Simulation summary

Formula  Space group  Case  Theory  Remark  Electron effective mass m* [mₑ]
ZnSnO₂  P4mm  -  LDA  doubtful  0.34
ordered Ba₀.₅Sr₀.₅ZrO₃  Imm2  -1% biaxial strain in the (010) plane  PBEsol  -  0.68